{"formula": "rhombohedral KSc2Hf3B8O2", "sg": "No. 166", "xc": "r²SCAN", "shear elastic modulus [GPa]": 148, "elastic modulus [GPa]": 353}